Calculated properties

## isolated slab with 6 metal-atom layers built from bulk P42/nmc Hf0.5Zr0.5O2 in the (101) orientation, indexed on a 3.6 × 3.6 × 5.2 Å cell, Hf/Zr in alternating planes, bare, 1 Mg_Hf + 1 V_O per 45 Å² cell, dopants in the middle layers
r²SCAN+rVV10 results
remark: not checked against measurements; includes the doped film's leaving its phase
⟨ECoN⟩ of Mg: 5.7
mean magnesium bond length ⟨d⟩: 2.132 Å
average Bader charge on the magnesium atoms: 1.71 e
minimum Mg–oxygen vacancy separation: 2.37 Å
average change in bond vectors far from the dopants: 0.54 Å